According to PBEsol ΔSCF on r2SCAN geometries, the (Sn_Si + B_Si) complex in c-silicon (charge -1, atom: Si with 3 Si at 2.34 to 2.35 Å and 1 Sn at 2.56 Å, 2.6 Å from the defect) (remark: such values missed their lab check; one k-point can split like atoms by about 0.3 eV; the frozen core may make Si's shifts 10 to 20% too large) has a Si 2p binding energy shift with respect to the pristine bulk of -0.45 eV. At the r2SCAN+rVV10//rev-vdW-DF2 level, AlH(N(CH3)3)(ads) on Mo(110) (remark: the same calculation in rev-vdW-DF2 missed its lab check) shows a formation energy taking Al(s), CH4(g), NH3(g) and H2(g) as the reference states of 0.22 eV. At the DFT-r2SCAN level, S substituting for Si at the Σ5 (310)[001] symmetric tilt grain boundary in fluorite NiSi2 (replacing silicon 1.2 Å from the grain-boundary plane, one solute atom for every 0.92 nm²) (remark: not checked against measurements) shows an energy change on moving the solute from a substitutional site in bulk NiSi2 to the segregation site of -0.93 eV. At the rev-vdW-DF2 on r2SCAN+rVV10 geometries level, one Cr atom on suspended single-layer 1T-PtS2 with a closest-spaced pair of V_S, one per face (remark: not checked against measurements; may not be converged; the empty opening is metastable; the highest hop lies on one face, not in the crossing; leaving the opening costs more; a lower state that displaces an atom of the sheet isn't counted) shows a through-plane migration barrier across the sheet from the deepest site of 0.89 eV.